crystal, space group, theory, calculated bandgap energy [eV]
Pd5Pt2Au5, C2/m, r²SCAN, 0.00
Rb5ICl4, C2/m, HSE06, 5.03